Sr<sub>2</sub>(SeO<sub>3</sub>)(SeO<sub>4</sub>) (space group P-1, triclinic); DFT (r2SCAN); electronic contribution to the dielectric constant from r2SCAN: 2.91